Formula	Space group	Case	Theory	Remark	Result
cadmium selenide	P63mc, no. 186	growth-type intrinsic stacking fault (I1) on (0001), repeat distance 53 Å	r2SCAN	not checked against measurements	theoretical bandgap narrowing 0.006 eV; VBM shift relative to the perfect crystal 0.001 eV; conduction band offset relative to the perfect crystal (positive upward) -0.006 eV
H atom adsorbed on Rh(111) at a H precoverage of 11.9 nm⁻²	-	simulation cell of 1.01 nm² in the surface plane	rev-vdW-DF2	-	shortest H–Rh bond length between adsorbate and surface 1.84 Å